Calculated properties

crystal, symmetry, system, theory, result, lab value
LaTaN2O, "Pmc2_1, No. 26", "S_N defect (4-fold site), 1 in 16", MS1, computed maximum bandgap in the neighbourhood of the Fermi energy 1.252 eV; computed highest occupied to lowest unoccupied eigenvalue gap 0.000 eV, "undoped LaTaN2O (perovskite): optical gap 2.0 eV (powder, 298 K, diffuse reflectance onset)"
AlB3N4 (11-20) surface, "R3m, No. 160", 6.7 Å film, HSE12, E_vac − E_CBM 2.70 eV, -
Au2Cu3 (001) surface, "Immm, No. 71", 14.6 Å film, SG4, electron work function 4.78 eV, -
La6AlBi, P4/mmm, "In substituting for Al, 1 in 4", r2SCAN+SOC, electronic DOS in a window of about ±0.4 eV centered on the Fermi energy 1.175 states/eV per atom, -